clean Ru(0001) compared with amorphous SiO2 with an OH density of 4.1 nm⁻², initial uptake of tricarbonyl(trimethylenemethane)ruthenium after the inhibitor butylamine (100 Pa; a full layer wherever it stays), precursor at 10 Pa / transition-state theory on optB88-vdW//r²SCAN+rVV10 (no better than guessing on published processes) (remark: r2SCAN+rVV10 missed its lab check on sticking probabilities; first steps on ideal surfaces, not a film's selectivity; one patch of a glass that a learned potential made; the reference surface relaxed to a lower form; the slab has a lower form; this approach missed its lab check on selectivity; uptake on Ru(0001) is rough) / log10 of the uptake rate ratio of Ru(0001) to SiO2 at 150 °C 0.9